Simulation summary

Calculations on Cd on Al's site in wurtzite AlN (P63mc) (charge +1, spin 1, about C1 symmetry, nucleus: Al with 4 N at 1.88 to 1.90 Å, 1.9 Å from the atom with the most spin, mean of 2 alike) with DFT-HSE06 (remark: the isotropic part lacks core polarization) yield a ²⁷Al principal hyperfine constant A$_{ii}$ (smallest in magnitude) of -9.44 MHz, an intermediate-magnitude principal component of A(²⁷Al) of -10.6 MHz and a largest-magnitude principal component of A(²⁷Al) of -10.8 MHz.
With DFT-HSE06, we obtain for Ga on Al's site next to Zn on Al's site in α-Al2O3 (R-3c) (charge +1, spin 1, about C1 symmetry, nucleus: Al with 6 O at 1.83 to 1.99 Å, 1.89 Å from the atom with the most spin) (remark: HSE06, which gave the structure, may spread the hole too far; the isotropic part lacks core polarization) a ²⁷Al principal hyperfine constant A$_{ii}$ (smallest in magnitude) of -10.4 MHz, an intermediate-magnitude principal component of A(²⁷Al) of -12.0 MHz and a largest-magnitude principal component of A(²⁷Al) of -12.3 MHz.